Nb at the Σ19 (116)[1-10] symmetric tilt grain boundary in bcc Mo, substituting for Mo 2.2 Å from the boundary plane, one solute atom per 0.61 nm² / r2SCAN (remark: this method missed its lab check) / energy change on moving the solute from a substitutional site in bulk Mo to the segregation site 0.10 eV
Ta at the Mo(110)/Ru(0001) coincidence interface, substituting on the most compressed Mo site, one solute atom per 1.05 nm², matched at 15:16 surface cells, rotated by 24.7°, Ru strained by 3% and 0.9% / r2SCAN (remark: not checked against measurements; an idealized interface, with no sites tried inside the Ru) / energy change on moving the solute from a substitutional site in bulk Mo to the segregation site 0.03 eV
Al at the coincidence interface of Mo(001) with TiN(001), one solute atom per 0.79 nm², matched at 8:9 surface cells, rotated by 45°, TiN strained by -0.7% and -0.7% / RPBE (remark: not checked against measurements; an idealized interface, with no sites tried inside the TiN) / E_seg at the most favorable segregation site, relative to a substitutional site in bulk Mo (negative if bound) -0.93 eV
Re at the coincidence interface of Mo(110) with Si-terminated 3C-SiC(111), one solute atom per 0.84 nm², matched at 6:5 surface cells, rotated by 19.5°, SiC strained by 2.3% and 0.2% / PBEsol (remark: not checked against measurements; an idealized interface, with no sites tried inside the SiC) / E_seg at the most favorable segregation site, relative to a substitutional site in bulk Mo (negative if bound) -0.21 eV
interfacial Ru in the Mo(110)/SiO2(0001) coincidence interface (crystalline SiO2, α-quartz structure, O-terminated), one solute atom per 1.19 nm², matched at 17:6 surface cells, rotated by 4.7°, SiO2 strained by -0.9% and -4.3% / RPBE (remark: not checked against measurements; an idealized interface, with no sites tried inside the SiO2; the partner has distorted) / E_seg at the most favorable segregation site, relative to a substitutional site in bulk Mo (negative if bound) -0.58 eV
niobium at the coincidence-lattice interface of molybdenum (110) with the (0001) face of β-phase Si3N4, substituting on the most compressed Mo site, one solute atom per 1.05 nm², matched at 15:2 surface cells, rotated by 19.5°, Si3N4 strained by 3.6% and 1.5% / r2SCAN (remark: not checked against measurements; an idealized interface, with no sites tried inside the Si3N4) / energy change on moving the solute from a substitutional site in bulk Mo to the segregation site -0.49 eV
Nb at the coincidence boundary between Mo (110) and hexagonal wurtzite AlN (000-1) terminated by N, substituting on the most compressed Mo site, one solute atom per 0.84 nm², matched at 6:5 surface cells, rotated by 19.5°, AlN strained by 1.4% and -0.6% / r2SCAN (remark: not checked against measurements; an idealized interface, with no sites tried inside the AlN) / energy change on moving the solute from a substitutional site in bulk Mo to the segregation site -0.24 eV
Zr segregant at the Al-terminated Mo(110)/α-Al2O3(0001) coincidence interface, one solute atom per 0.77 nm², matched at 11:4 surface cells, rotated by 7.1°, Al2O3 strained by 2.4% and -3.9% / r2SCAN (remark: not checked against measurements; an idealized interface, with no sites tried inside the Al2O3; the cell's two interfaces act on each other across the thin layer) / E_seg at the most favorable segregation site, relative to a substitutional site in bulk Mo (negative if bound) -2.16 eV